compound; case; method; remark; energy of the final state relative to the neutral dangling bond alone, H2 in the gas and an electron at the conduction edge of Si [eV]
Si dangling bond back-bonded to two Si and one O near the HfO2/Si(001) interface; 0.6 Å into the Si from interface 2, the lower (001) face of Si against HfO2, total charge -1, reaction: Si-H + H in a bond of the channel → bare Si + H2; HISS; "one path at one site in one model; the bonds that change differ from those named; an end point may not be fully relaxed; the path dips below its end; the same calculation in HSE06 missed its lab check"; 0.19